Computed values

## ScSb (space group P6₃/mmc), under 1 GPa
r²SCAN+rVV10 results
mean density of states in a window of roughly ±0.2 eV centred on EF: 0.190 states/eV per atom
mean carrier speed at the Fermi energy: 5.084 10⁵ m/s

## ZrRuSe (space group F4̄3m)
RPA@r²SCAN results
E_form: -0.70 eV per atom

## Ti₅Mo (space group P1̄)
HSE06 results
mean density of states in a window of roughly ±0.2 eV centred on EF: 0.738 states/eV per atom

## Rb₂I₂BrCl (space group Cm), shear strain of +1.12% between the [001] and [010] directions
MS2 results
calculated electronic band gap: 2.45 eV